VFeAs₂ (Pmn2₁) by r²SCAN => ΔH_f -0.35 eV per atom
Tl₂ZnI₄ (P2₁/m) by r²SCAN+rVV10 => ΔH_f -0.71 eV per atom